Simulation summary

1. Hf₂ZrInN (space group P4/mmm, No. 123): r2SCAN absorptive part of the interband relative permittivity at 0.5 eV 56, absorptive part of the interband relative permittivity at 0.75 eV 39, absorptive part of the interband relative permittivity at 1 eV 32, absorptive part of the interband relative permittivity at 1.25 eV 26, absorptive part of the interband relative permittivity at 1.5 eV 19, absorptive part of the interband relative permittivity at 2 eV 13
2. Nb₃WMn₈ (space group P3m1, No. 156): r2SCAN stiffness coefficient c11 261 GPa, stiffness coefficient c12 33.5 GPa, stiffness coefficient c13 53.8 GPa, stiffness coefficient c33 275 GPa, stiffness coefficient c44 96.8 GPa, stiffness coefficient c14 -0.6 GPa
3. BaCmAgPo3 (space group Cmcm): r2SCAN+rVV10 number of electrons in occupied 4d states per Ag atom 9.8, silver 4d band centre (filled states only, valence band top at zero) -4.38 eV, number of electrons in occupied 6p states per Po atom 4.8, polonium 6p band centre (filled states only, valence band top at zero) -2.18 eV
4. Nb₃B₄ (space group Immm, No. 71): r2SCAN average interband dielectric loss factor ε″ over the 800–2500 nm band 33
5. MnAlCrO4 (space group Imma): r2SCAN+U Js 0.32 T [observed: MnAlCrO4 (spinel, Fd-3m): saturation moment per atom = 0.179 μB (0 K)]
6. C₁₃H₁₆O₂ (space group P-1, No. 2): r2SCAN+rVV10 average Bader volume per C atom 8.7 Å3, average Bader volume per H atom 6.5 Å3, average Bader volume per O atom 13.4 Å3
7. Li3Pa2PuSe6 (space group C2/m): r2SCAN m*_DOS (electrons) 4.8 m₀, effective density of states in the conduction band at 300 K 2.6e+20 cm⁻³, spacing of the two lowest conduction bands in the spin channel of the CBM 0.00 eV, hole effective mass mp* 3.2 m₀, m*_DOS,h 6.1 m₀, hole effective density of states (Nv) at 300 K 3.8e+20 cm⁻³
8. ZrIrPdCu (space group Pmmm, No. 47): r2SCAN maximum ρλ over the transport axes 43.3 ×10⁻¹⁶ Ω m²